{"formula": "TiSiN2O", "sg": "P21, No. 4", "xc": "DFT-r2SCAN", "volume [Å³/atom]": 14}